First-principles data

BEEF-vdW run on Rb4Hg2O(010) slab (C2/m), 10.6 Å film finished: density of states within about 0.2 eV of the Fermi level = 0.586 states/eV per atom
r2SCAN run on PtCuPS2 (Cmc2_1), neutral S monovacancy (V_S) (next to 2 Cu and 2 Pt), 30-atom cell finished: mean outward shift of the defect site's first shell of neighbours = 0.200 Å, largest shift of a host atom = 0.473 Å
r2SCAN run on In4Ga3N7 (R3m), neutral N monovacancy (V_N) (site 5 of 7), 42-atom cell finished: mean outward shift of the defect site's first shell of neighbours = -0.098 Å, largest shift of a host atom = 0.205 Å
HSE06 run on NaNiSO4F (C2/c), neutral Na monovacancy (V_Na), 32-atom cell, from the pure elements (remark: not the ground state; doubtful: it includes the strain energy of another functional's geometry) finished: formation energy = 5.7 eV
r2SCAN+rVV10 run on Mg3PdGa2Al3(10-10) slab (P-62m), 17.8 Å film finished: work function = 4.1 eV
PBEsol run on Cd2HgZnS4 (Pmm2), neutral antisite Zn on the Cd sublattice (Zn_Cd), 32-atom cell, from the pure elements finished: formation energy = -0.3 eV
PBEsol run on TiCo8 (I4/mmm) finished: elastic constant C13 = 179.5 GPa, elastic constant C33 = 312.4 GPa, elastic constant C44 = 141.0 GPa, largest spin moment on one atom = 1.428 μB, Poisson's ratio (Hill average) = 0.297, longitudinal speed of sound in a polycrystal = 6.379 km/s
r2SCAN run on BaAl2Te4 (P4/nbm), (101) surface, 5.2 Å film finished: surface energy = 0.2 J/m2
HSE06 run on CaScTaIr2(100) slab (I-4m2), 6.5 Å film finished: calculated band gap = 0.0 eV
HSEsol run on NbAu2 (P6/mmm) finished: density of states within about 0.4 eV of the Fermi level = 0.233 states/eV per atom
r2SCAN run on Cd3Hg4Te7 (Cm), Ag substituting for Hg (Ag_Hg) (site 2 of 4), 1 in 8 finished: substitution energy = 0.6 eV
SevenNet-l3i5 (machine-learned potential) run on Ag2GeS2Te (Imm2) finished: volume = 26 Å³/atom
r2SCAN run on TaNb5Mo6 (C2/m) finished: density of states within about 0.4 eV of the Fermi level = 0.690 states/eV per atom
PBEsol run on TiTa2W2Mo4 (C2/m) finished: bulk modulus = 251 GPa
r2SCAN+SOC run on LaYPS (R3m), neutral Y self-interstitial (Y_i), 52-atom cell, from the pure elements (remark: doubtful: it includes the strain energy of another functional's geometry) finished: formation energy = 4.9 eV
r2SCAN run on Pd6CuAl2 (Fmmm) finished: formation energy = -0.6 eV/atom
HSE06 run on Ba2Se3 (I41md), (110) surface, 8.6 Å film finished: surface energy = 0.3 J/m2
r2SCAN+SOC run on TaRh2Zn (I4/mmm), Hg substituting for Zn (Hg_Zn), 1 in 8 (remark: doubtful: it includes the strain energy of another functional's geometry) finished: substitution energy = 1.2 eV
AM05 run on Ga3AlPAs3(11-20) slab (P3m1), 5.9 Å film finished: ionization potential = 5.3 eV
vdW-DF-cx run on V3Mo2Pd (P4/mmm), neutral Mo-on-V antisite (next to 8 Mo and 6 V), 24-atom cell finished: density of states within about 0.4 eV of the Fermi level = 1.040 states/eV per atom
MS-B86bl run on Ti12Zn2AlGa (Fm-3) (remark: doubtful: it includes the strain energy of another functional's geometry) finished: formation energy = -0.2 eV/atom
WC run on GeAs2, neutral antisite Ge on the As sublattice (Ge_As) (site 4 of 4) in a sheet, 48-atom cell (remark: doubtful: the moment doesn't fit the electron count, so bands are partly filled on this k-mesh) finished: net spin moment of the cell = 0.500 μB, largest spin moment on one atom = 0.065 μB
HISS run on Co2PdNi2 (I4/mmm) finished: calculated band gap = 0.0 eV
rVV10 run on HfSn3S7Te (P3m1), Sc substituting for Hf (Sc_Hf), 1 in 4 finished: density of states within about 0.4 eV of the Fermi level = 0.249 states/eV per atom
LDA run on Ta4Ni3PtSi4 (P-43m) finished: calculated band gap = 0.0 eV
PBEsol run on Sc2Zr2O7 (C2/m), (010) surface, 8.9 Å film finished: calculated smallest direct gap = 4.023 eV
r2SCAN run on Sn3As2Se6 (P-3), neutral antisite As on the Sn sublattice (As_Sn) (8-fold site), 33-atom cell finished: mean outward shift of the defect site's first shell of neighbours = -0.144 Å, largest shift of a host atom = 0.225 Å
vdW-DF2 run on Zr3V3C (Fd-3m), B substituting for C (B_C), 1 in 4 (remark: doubtful: it includes the strain energy of another functional's geometry) finished: substitution energy = 1.1 eV
PBEsol+DMFT run on Mg2TiIn3S8 (R-3m), neutral Mg monovacancy (V_Mg), 28-atom cell finished: largest lasting moment of a d shell in the paramagnet = 0.047 μB, largest instantaneous moment of a d shell = 1.368 μB
mBEEF run on La9ScSn2 (P4/mmm), neutral La monovacancy (V_La) (site 4 of 4), 24-atom cell, from the pure elements (remark: doubtful: it includes the strain energy of another functional's geometry) finished: formation energy = 1.0 eV
r2SCAN+D3(BJ) run on MoReS3Te (Pm), nanosheet, 1 layer finished: formation energy = -0.5 eV/atom
rVV10 run on HfP2O6F2 (P-3m1) finished: volume = 14 Å³/atom